Calculated properties

r²SCAN run on LaAl2As3 (space group Cmc21), (100) surface finished: surface energy per unit area = 0.6 J m-2
r²SCAN run on CuP15 (space group P-1) finished: mean atomic volume = 21 A^3/atom
r²SCAN run on monoclinic La3N4H3 (space group P2) finished: mean atomic volume = 15 A^3/atom
r²SCAN run on rhombohedral Co7AlO12 (space group R-3) finished: bulk modulus = 277 GPa
r²SCAN run on cubic LiMo2Ga3 (space group P4132) finished: mean atomic volume = 14 A^3/atom
PBEsol run on cubic CaPt2Sn3 (space group Pn-3m) finished: magnetization M = 0.0 Bohr magnetons per atom
PBEsol run on monoclinic MnAuTe4 (space group P2/m) finished: shear modulus = 23 GPa, Young's modulus of elasticity = 58 GPa
r2SCAN+rVV10 run on tetragonal Ti2Pt2PbSn (space group P-4m2) finished: enthalpy of formation = -0.8 eV per atom
r²SCAN run on tetragonal Hf2Pt2Cu2InAl (space group P-4m2), (113) slab finished: E_vac − E_F = 4.3 eV
r2SCAN+U run on trigonal KFeMo2O8 (space group P-3m1) finished: bulk modulus = 41 GPa
r2SCAN+U run on NiS2O7 (space group P21) finished: mean atomic volume = 13 A^3/atom
r²SCAN run on hexagonal Hf2MoAl3 (space group P63/mmc) finished: shear modulus = 91 GPa, Young's modulus of elasticity = 224 GPa
HSE06 run on trigonal Ge3SiO8 (space group P3221) finished: calculated smallest direct gap = 5.88 eV
r2SCAN+rVV10 run on K2Ni4CuSn3 (space group I4/mmm) finished: magnetization M = 0.0 Bohr magnetons per atom
r²SCAN run on YCo5 (space group P6/mmm), (20-21) surface finished: surface energy per unit area = 2.1 J m-2
HSE06 run on trigonal Li6ThZr2N6 (space group P-31m) finished: calculated energy gap = 3.0 eV